Simulation summary

- Al2SSe in Pmn2_1: LDA reciprocal of the direction-averaged inverse hole effective mass 0.994 mₑ
- Nb2AlC MAX phase in P63/mmc: MACE-MPA-0 (machine-learned potential) cell volume per atom 14.8 A^3/atom
- C3Sn5 in P-43m: PBE formation energy from the elements 0.95 eV per atom
- MoO12W3 in P4, -3% uniaxial strain along [001], other dimensions held: PBE avg. NN distance rNN 1.837 Å, shortest center-to-vertex distance in the Mo coordination polyhedron 1.740 Å, maximum distance from Mo to its first-shell neighbors 1.907 Å
- Hf2MoSi4Ti in Pm, -1% biaxial strain in the (001) plane: PBE electronic density of states near the Fermi level (within about 0.2 eV) 0.517 states/eV per atom, strain energy Es 2.682 meV per atom, direction-averaged in-plane stress σip (positive for tension) -2.667 GPa
- Hf3N6TiZr2 in Cm, +1% uniaxial strain along [100]: PBE maximum distance from Ti to its first-shell neighbors 2.322 Å, mean lateral strain ε_lat -0.194 %
- HgPPt5 in P4/mmm, +3.6% biaxial strain in the (001) plane: WC electronic density of states near the Fermi level (within about 0.2 eV) 0.657 states/eV per atom
- AlCu4Si in P-6m2, on the lattice of Ni4AlSi: PBE electronic density of states near the Fermi level (within about 0.2 eV) 0.257 states/eV per atom